Computed values

| crystal | case | functional | remark | result |
|---|---|---|---|---|
| TiN (100), bare | trimethylgallium adsorbed on a full inhibitor layer of butanethiol (bound by BuSH → C4H9S* + ½ H2; 5.6 per nm²), 1.78 nm² slab cell, gas phase at 10 Pa | transition-state theory on r²SCAN+rVV10 | not checked against measurements; its electronic state is in doubt; the reference layer relaxed to a lower form; with estimated vibrations | log10 of the equilibrium fractional coverage by the intact molecule at 250 °C, ignoring reactions -9.2 |
| aminated m-HfO₂(001) (3.8 μ-NH₂ and 3.8 μ-OH per nm²) | MoO2Cl2 adsorbed on a full inhibitor layer of aniline (bound by aniline + NH2* → C6H6N* + NH3; 3.8 per nm²), 1.06 nm² slab cell, gas phase at 10 Pa | transition-state theory on HSE06-D3(BJ)//r²SCAN+rVV10 | not checked against measurements; the slab has a lower form; with estimated vibrations | log10 of the equilibrium fractional coverage by the intact molecule at 400 °C, ignoring reactions -8.0 |
| amorphous SiO₂ film surface with an areal OH density of 4.1/nm² | (1,3-cyclohexadiene)(methylcyclopentadienyl)iridium adsorbed on a full inhibitor layer of (dimethylamino)trimethylsilane (bound by SiMe3(NMe2) + H* → SiC3H9* + C2H7N; 2.8 per nm²), 1.45 nm² slab cell, gas phase at 10 Pa | transition-state theory on optB88-vdW//r²SCAN+rVV10 | not checked against measurements; one patch of a glass that a learned potential made; the slab has a lower form; with estimated vibrations | log10 of the equilibrium fractional coverage by the intact molecule at 250 °C, ignoring reactions -7.2 |
| pristine W(110) | tetrakis(dimethylamido)hafnium adsorbed on a full inhibitor layer of dichlorodimethylsilane (bound by SiMe2Cl2 → SiC2H6* + 2 Cl*; 2.0 per nm²), 1.48 nm² slab cell, gas phase at 10 Pa | transition-state theory on r²SCAN+rVV10 | not checked against measurements; the inhibitors move aside, over an unknown barrier; with estimated vibrations | log10 of the equilibrium fractional coverage by the intact molecule at 250 °C, ignoring reactions -7.8 |
| pristine Cu(111) | trichloro(cyclopentadienyl)hafnium adsorbed on a full inhibitor layer of acetic acid (bound by AcOH → C2H3O2* + ½ H2; 6.7 per nm²), less one molecule per cell,, 1.48 nm² slab cell, gas phase at 10 Pa | transition-state theory on rev-vdW-DF2//r²SCAN+rVV10 | not checked against measurements; the adsorbed precursor has a lower state, perhaps behind a barrier; with estimated vibrations | log10 of the equilibrium fractional coverage by the intact molecule at 250 °C, ignoring reactions -11.0 |